DFT results

[RPBE on rescaled r2SCAN geometries] AlOs [No. 221], free-standing 0.21 nm thick (110) film, number of atomic layers N = 1 (remark: the relaxation wasn't fully converged): electronic density of states at the Fermi energy, N(E_F) = 1.15 states/(eV atom)
[PBEsol on rescaled r2SCAN geometries] Cu [No. 225], free-standing 3.1 nm thick (111) film, 15 atomic planes, ordered array of 9 O adatoms per nm² on the upper surface (remark: functionals differ widely on its moments): DOS at E_F per conductor atom = 0.337 states/(eV atom)
[DFT (r2SCAN)] W [Im-3m], free-standing 1.12 nm thick (110) film, 5 atomic layers, with 7 F atoms/nm² adsorbed in an ordered layer on the top face: DOS at E_F per conductor atom = 0.572 states/(eV atom)
[DFT (PBEsol)] Al2Cu [No. 140], randomly placed Mg atoms on Al sites, c = 2.9/100 per lattice site, or 4% relative to Al sites only: electronic density of states at the Fermi energy, N(E_F) = 0.34 states/(eV atom)
[r2SCAN on PBEsol geometries] AlNi [No. 221], randomly placed W atoms on Al sites, c = 2.8/100 per lattice site, or 6% relative to Al sites only: electronic density of states at the Fermi energy, N(E_F) = 0.42 states/(eV atom)
[PBEsol on rescaled r2SCAN geometries] PdSi [Pnma], free-standing 0.86 nm diameter [001] nanowire, 24 atoms per repeat, as Pd12Si12 (remark: partly reconstructed from the ideal cut): electronic density of states at the Fermi energy, N(E_F) = 0.323 states/(eV atom)